According to PBEsol+DMFT, a Mn substitutional on Fe (next to 4 Fe and 4 Si) in Fe₃Si (No. 225) (4.17% Mn-doped) has a highest long-lived on-site d-electron moment in the paramagnetic (PM) phase of 2.308 μ_B and a max. instantaneous d moment of 2.583 μ_B. According to PBEsol+DMFT, a P substitutional on As (site 2 of 3) in Co₃MnLa₂As₄ (No. 115) (1 out of 16) (remark: not the ground state) has a highest long-lived on-site d-electron moment in the paramagnetic (PM) phase of 3.489 μ_B and a max. instantaneous d moment of 3.646 μ_B.